Computed values

B2GP-PLYP-D3(BJ)//ωB97X-D3(BJ) gives Cl atom elimination from CHClI upon gas-phase electron capture to leave the CHI⁻ anion (remark: not checked against measurements) a thermochemical threshold at 0 K of 2.01 eV.

LAK + Boltzmann transport with a constant mean free path gives mercury (Hg) (R-3m, rhombohedral) (relaxed using the r2SCAN functional) (remark: not checked against measurements; the lattice has imaginary phonons at 295 K in one or more functionals) an orbital contribution to the transverse MR ratio (3-axis avg., B·λ = 100 T·nm) of 0.48 %, an orbital contribution to the transverse MR ratio (3-axis avg., B·λ = 1000 T·nm) of 23 %, a longitudinal orbital magnetoresistance Δρ/ρ at Bℓ = 100 T nm, averaged over three axes of 0.39 % and a longitudinal orbital magnetoresistance Δρ/ρ at Bℓ = 1000 T nm, averaged over three axes of 17 %.

PBEsol ΔSCF on r²SCAN+rVV10 geometries predicts that a surface O atom (bonded to Ge, and to Mo of the adsorbate; level with the adsorbate-free surface's top heavy atom) beside the adsorbed product of the step O-H* + MoO2Cl2 → O-MoO2Cl* + HCl on Ge(100)-(2×1) slab with one OH at the same end of every dimer in a row and one H at the opposite end (at a coverage of 0.78/nm²) (remark: its lab check passed, but had no case like this; the product may have lower forms) has an O 1s BE (vs. E_vac of the adsorbate-free surface, one-point calibration to experiment) of 535.71 eV.

rev-vdW-DF2 predicts that the reaction CH3CH2CH2CH3* → CH3CH2CH2CH2* + H* on Co(0001) (remark: not checked against measurements) has a ΔE of reaction with adsorbates at infinite separation of -0.03 eV.

RPBE on rescaled r²SCAN geometries predicts that a free-standing (100) nanofilm (thickness 1.1 nm) of copper dialuminide (CuAl2) (I4/mcm, tetragonal) (11-layer slab, Al-terminated on both sides, outermost Al–Al interlayer spacing 1.09 Å before relaxation) (remark: this method missed its lab check on elements' work functions) has a work function of 4.35 eV.

CCSD(T)//ωB97X-D3(BJ) gives the gas-phase dissociative ionization e⁻ + SiMe3(OMe) → SiMe2(OMe) + CH3⁺ + 2 e⁻ (remark: not checked against measurements) a thermochemical threshold at 0 K of 13.79 eV.

r2SCAN predicts that a Si self-interstitial in 4H-silicon carbide (4H polytype, charge state +2) (remark: such values missed their lab check; the frozen core may make Si's shifts 10 to 20% too large) has a Si 2p binding energy shift relative to defect-free bulk in the initial-state approximation (single atom 0.0 Å from the defect centre) of 1.07 eV, an initial-state Si 2p BE shift vs. the perfect crystal (avg. of 3 atoms, 2.3 Å from defect center) of 1.06 eV and an initial-state Si 2p BE shift vs. the perfect crystal (avg. of 3 atoms, 2.4 Å from defect center) of 1.59 eV.

r²SCAN+rVV10 predicts that wurtzite Al0.75Sc0.25N:Zr with 6.25% cation-site substitution and 2.08% of cation sites vacant for charge compensation ((0001) epitaxial film, +2% biaxial strain, alloy modeled by one Al32Sc12Zr3N48 SQS) has an effective CN of Al of 4.0, a mean bond length of aluminum atoms of 1.917 Å, an effective CN of Sc of 4.2, a mean bond length of scandium atoms of 2.110 Å, an effective CN of Zr of 4.5 and a mean bond length of zirconium atoms of 2.118 Å.

PBE0-D3(BJ)//ωB97X-D3(BJ) predicts that the reaction PO2(g) + e⁻ → PO⁺(g) + O(g) + 2e⁻ (remark: not checked against measurements) has a thermochemical threshold at 0 K of 13.75 eV.

r²SCAN (VASP) gives NiAs-type CuSn (P63/mmc) (remark: not checked against measurements) an areal ballistic conductance for transport normal to the (0001) plane of 0.794 ×10¹⁵ S/m², an areal ballistic conductance for transport normal to the (10-10) plane of 0.827 ×10¹⁵ S/m², an areal ballistic conductance for transport normal to the (11-20) plane of 0.835 ×10¹⁵ S/m², an areal ballistic conductance for transport normal to the (10-11) plane of 0.794 ×10¹⁵ S/m² and a ⟨G/A⟩ in the ballistic limit, averaged over all plane normals of 0.802 ×10¹⁵ S/m².

rev-vdW-DF2 with HSE06 band edges gives Si on Ce's site in ceria (CeO2) (Fm-3m) (with the pure elements as reservoirs) (remark: not checked against measurements) a formation energy for E_F in the middle of the band gap of 4.84 eV and a most stable charge state with the Fermi level at midgap of 0.00 e.

transition-state theory on HSE06-D3(BJ)//r²SCAN+rVV10 gives the reaction CH2CH(CH3)2* → H* + CH2C(CH3)2(g) (β-hydride elimination; the group's β H atom goes to the Si atom that bore the alkyl) at the two atoms of one dimer (Si-CH2CH(CH3)2 and Si-H) on silicon (001)-2x1 passivated with hydrogen except at the sites involved (cell area 2.36 nm²) (remark: not checked against measurements) a decimal log of the per-second rate constant for surmounting the reaction barrier at 400 °C of -8.0, a decimal log of the per-second rate constant for surmounting the reaction barrier at 600 °C of -3.1, a decimal log of the per-second rate constant for surmounting the reaction barrier at 800 °C of 0.0 and a decimal log of the per-second rate constant for surmounting the reaction barrier at 1000 °C of 2.1.